Within PBEsol+DMFT, Sr₂PdPt (space group R3m) is found to have a largest long-lived d-shell local moment in the paramagnetic state of 0.032 Bohr magnetons, a maximum instantaneous local moment of a d shell of 0.530 Bohr magnetons and an effective mass enhancement of 1.009. Within PBEsol+DMFT, Zr₃Pt₆Fe₂Co (space group C2/m) is found to have a largest long-lived d-shell local moment in the paramagnetic state of 1.818 Bohr magnetons and a maximum instantaneous local moment of a d shell of 2.304 Bohr magnetons. Within PBEsol+DMFT, MoP (space group Fm-3m) is found to have a largest long-lived d-shell local moment in the paramagnetic state of 0.344 Bohr magnetons, a maximum instantaneous local moment of a d shell of 1.825 Bohr magnetons and an effective mass enhancement of 1.259. HfNbSi4C6 (space group Cm) was studied in PBEsol+DMFT, where its largest long-lived d-shell local moment in the paramagnetic state equals 0.247 Bohr magnetons, its maximum instantaneous local moment of a d shell equals 1.641 Bohr magnetons and its effective mass enhancement equals 1.091. Within PBEsol+DMFT, HfScCo (space group Ima2) is found to have a largest long-lived d-shell local moment in the paramagnetic state of 0.090 Bohr magnetons, a maximum instantaneous local moment of a d shell of 1.422 Bohr magnetons and an effective mass enhancement of 1.059. Within PBEsol+DMFT, PdSn (space group P63/mmc) is found to have a largest long-lived d-shell local moment in the paramagnetic state of 0.017 Bohr magnetons, a maximum instantaneous local moment of a d shell of 0.710 Bohr magnetons and an effective mass enhancement of 1.016. Within PBEsol+DMFT, TiTaSe (space group P4/nmm) is found to have a largest long-lived d-shell local moment in the paramagnetic state of 0.115 Bohr magnetons, a maximum instantaneous local moment of a d shell of 1.581 Bohr magnetons and an effective mass enhancement of 1.100. Within PBEsol+DMFT, LaRhGa3 (space group Fmm2) is found to have a largest long-lived d-shell local moment in the paramagnetic state of 0.055 Bohr magnetons, a maximum instantaneous local moment of a d shell of 1.163 Bohr magnetons and an effective mass enhancement of 1.031. FeCoNi (space group I4mm) was studied in PBEsol+DMFT, where its largest long-lived d-shell local moment in the paramagnetic state equals 1.898 Bohr magnetons and its maximum instantaneous local moment of a d shell equals 2.433 Bohr magnetons. VMn₃Ge₂C₂ (space group P3m1) was studied in PBEsol+DMFT, where its largest long-lived d-shell local moment in the paramagnetic state equals 1.702 Bohr magnetons and its maximum instantaneous local moment of a d shell equals 2.439 Bohr magnetons. Within PBEsol+DMFT, Co₄Mn₃Fe (space group Im3̄m) is found to have a largest long-lived d-shell local moment in the paramagnetic state of 3.284 Bohr magnetons and a maximum instantaneous local moment of a d shell of 3.503 Bohr magnetons. SrCu₂O₃ (space group Pmmn) (ε = -1.5% along [001], all other strain components zero) was studied in PBEsol+DMFT, where its largest long-lived d-shell local moment in the paramagnetic state equals 0.789 Bohr magnetons and its maximum instantaneous local moment of a d shell equals 0.918 Bohr magnetons. Within PBEsol+DMFT, Ti₂SeO (space group P6̄2m) is found to have a largest long-lived d-shell local moment in the paramagnetic state of 0.063 Bohr magnetons, a maximum instantaneous local moment of a d shell of 1.538 Bohr magnetons and an effective mass enhancement of 1.281. Ba₂Au₂CoO₂Se₂ (space group I4/mmm) (fixed Ba₂Ag₂CoO₂Se₂ cell) was studied in PBEsol+DMFT, where its largest long-lived d-shell local moment in the paramagnetic state equals 2.857 Bohr magnetons and its maximum instantaneous local moment of a d shell equals 2.896 Bohr magnetons. NbMoSeTe₃ (space group P3m1) was studied in PBEsol+DMFT, where its largest long-lived d-shell local moment in the paramagnetic state equals 0.300 Bohr magnetons, its maximum instantaneous local moment of a d shell equals 1.787 Bohr magnetons and its effective mass enhancement equals 1.188. HfRhIrSn (space group F4̄3m) was studied in PBEsol+DMFT, where its largest long-lived d-shell local moment in the paramagnetic state equals 0.130 Bohr magnetons, its maximum instantaneous local moment of a d shell equals 1.163 Bohr magnetons and its effective mass enhancement equals 1.081. Co2NiAl3 (space group P4/mmm) was studied in PBEsol+DMFT, where its largest long-lived d-shell local moment in the paramagnetic state equals 0.214 Bohr magnetons, its maximum instantaneous local moment of a d shell equals 1.322 Bohr magnetons and its effective mass enhancement equals 1.404. Co₆Zn₃Sn₂Pb (space group Immm) was studied in PBEsol+DMFT, where its largest long-lived d-shell local moment in the paramagnetic state equals 0.302 Bohr magnetons, its maximum instantaneous local moment of a d shell equals 1.366 Bohr magnetons and its effective mass enhancement equals 1.680. Within PBEsol+DMFT, Ti₂Co₂Al (space group Immm) is found to have a largest long-lived d-shell local moment in the paramagnetic state of 0.122 Bohr magnetons, a maximum instantaneous local moment of a d shell of 1.622 Bohr magnetons and an effective mass enhancement of 1.228. Within PBEsol+DMFT, copper aluminate spinel is found to have a largest long-lived d-shell local moment in the paramagnetic state of 0.946 Bohr magnetons and a maximum instantaneous local moment of a d shell of 0.975 Bohr magnetons. Within PBEsol+DMFT, FeSnF₆ (space group R3̄) is found to have a largest long-lived d-shell local moment in the paramagnetic state of 3.911 Bohr magnetons and a maximum instantaneous local moment of a d shell of 3.923 Bohr magnetons. Within PBEsol+DMFT, NiGaO3 (space group P63/mmc) (-0.5% biaxial strain in the (11-20) plane) is found to have a largest long-lived d-shell local moment in the paramagnetic state of 0.872 Bohr magnetons, a maximum instantaneous local moment of a d shell of 1.455 Bohr magnetons and an effective mass enhancement of 2.611. Mn₂Fe₂HfZrSi₄ (space group C222) (+1.8% shear deformation between [010] and [001]) was studied in PBEsol+DMFT, where its largest long-lived d-shell local moment in the paramagnetic state equals 2.517 Bohr magnetons and its maximum instantaneous local moment of a d shell equals 2.911 Bohr magnetons. Within PBEsol+DMFT, L12 trinickel aluminide (under biaxial strain of +3.6% in the (110) plane, other dimensions fixed) is found to have a largest long-lived d-shell local moment in the paramagnetic state of 0.181 Bohr magnetons, a maximum instantaneous local moment of a d shell of 1.012 Bohr magnetons and an effective mass enhancement of 1.772.